The etch step (*CH2)SiF2(CH3) + HF(g) + NH3(g) → *CH3 + NH3(g) + SiF3(CH3)(g) (HF breaking the last Si-C back bond, with NH3 as the proton's relay) on OH-terminated SiO2(101) (α-cristobalite, single silanols, 4.9 OH nm⁻²) (1.63 nm² cell) was studied in r2SCAN+rVV10 (remark: this method missed its lab check on barriers; a higher saddle may lie on the way; a proton is already shared or passed in the adsorbed state; the saddle covers only a later part of the step), where its reaction barrier measured from the adsorbed initial state equals 1.66 eV.
The reaction SbH3(g) → SbH2* + H* (dissociative adsorption; SbH2 goes to the Ge adatom and H to the Ge rest atom) at an adatom and the nearest rest atom (bare Ge and bare Ge) on clean Ge(111)-2×2 with adatoms (1.66 nm² cell) was studied in HSE06-D3(BJ)//r2SCAN+rVV10 (remark: r2SCAN+rVV10 missed its lab check on barriers; a barrierless path may exist; a lower path may exist), where its activation energy with respect to the adsorbed reactant equals 0.34 eV, its ΔETS with reactants at infinite separation as reference equals -0.16 eV, its energy barrier of the reverse step equals 1.33 eV and its overall activation energy, largest rise from any state to a later one equals 0.34 eV.
Within rev-vdW-DF2//r2SCAN+rVV10, the etch step (*Ge)2(*GeCl)SiCl + Cl(g) → (*Ge)2SiCl2 + *GeCl• (Cl• breaking the Si-Ge dimer bond, from the Si side) on Si0.5Ge0.5(100)-(2×1), with one Cl on each dimer atom (at a site where one Si atom starts bonded to Cl at 2.04, Ge at 2.38, Ge at 2.39, Ge at 2.46 Å, 1.22 nm² cell) (remark: r2SCAN+rVV10 missed its lab check on barriers; its electronic state is in doubt; one random arrangement of the alloy; semilocal DFT tends to lower or remove radicals' barriers) is found to have an energy barrier from the start of the reaction path of 0.07 eV and an Eb,rev of 0.14 eV.
Within rev-vdW-DF2//r2SCAN+rVV10, the reaction N-H* + TiBr4 → N-TiBr3* + HBr (first ligand exchange) on β-phase Si3N4(0001) at coverages of 6.0 NH2 nm⁻² and 6.0 NH nm⁻² (1.50 nm² cell) (remark: r2SCAN+rVV10 missed its lab check on barriers; a lower path may exist) is found to have an Ea from an intermediate of 0.81 eV, a saddle-point energy relative to the reactant asymptote of 0.05 eV, an activation energy of the back reaction from an intermediate of 0.18 eV and an effective activation barrier E_eff (maximum height of any state above any preceding state, desorption included) of 0.81 eV.
Within HSE06-D3(BJ)//r2SCAN+rVV10, the etch step (*Si)(*SiH)2SiBr + Br(g) → (*SiH)2SiBr2 + *Si• (Br• breaking the Si-Si back bond) on Si(110), with one H on each top Si atom (1.25 nm² cell) (remark: this method missed its lab check on barriers; a barrierless path may exist; a lower path may exist; semilocal DFT tends to lower or remove radicals' barriers; the etchant has already bound at the start; the saddle may be that of another motion) is found to have an Ea from an intermediate of 0.43 eV.
The reaction O-H* + O-SiCl3* → (O)2SiCl2* + HCl (later ligand exchange; following O-H* + SiCl4 → O-SiCl3* + HCl; the grafted Si is bonded to two O and one OH of the surface) on monoclinic HfO2(001) bearing 7.6 bridging OH per nm² (hydroxylated) (1.06 nm² cell) was studied in rev-vdW-DF2//r2SCAN+rVV10 (remark: r2SCAN+rVV10 missed its lab check on barriers; the forward barrier counts from a state in which a bond has already changed), where its Ea from an intermediate equals 0.82 eV, its activation energy of the back reaction from an intermediate equals 0.79 eV and its effective activation barrier E_eff (maximum height of any state above any preceding state, desorption included) equals 0.93 eV.